{"formula": "the reaction Ru(EtCp)(dmpd)* → Ru(EtCp)* + dmpd* on Ru(0001) precovered with 1.3 dmpd per nm²", "case": "1.59 nm² cell, dmpd: 2,4-dimethylpentadienyl", "xc": "rev-vdW-DF2", "remark": "this method missed its lab check on clean surfaces' barriers; only an estimate, as no saddle converged", "activation barrier from the adsorbed reactant [eV]": 1.08}
{"formula": "CH₃C(CH)N(a) → CH₂C(CH)N(a) + H(a) on the Mo(111) facet", "xc": "rev-vdW-DF2", "remark": "this method missed its lab check", "activation barrier from the adsorbed reactant [eV]": 0.96}